With SCAN, we obtain for MnP-type iridium monosilicide (Pnma) (under biaxial strain of +1.5% in the (001) plane) a density of states within about 0.2 eV of the Fermi energy of 0.444 states/eV per atom.